Al3Os2 (I4/mmm), O substituting for Al in an off-center position, aluminum site at Wyckoff position 4e by RPBE (remark: not checked against measurements) => relative formation energy of O (most stable site = 0) under extreme Os-rich conditions, at which a native defect forms at no energy cost 1.19 eV, relative formation energy of O (most stable site = 0) under extreme Al-rich conditions, at which a native defect forms at no energy cost 3.76 eV, relative formation energy of O (most stable site = 0) at chemical potentials midway between the two limits 2.47 eV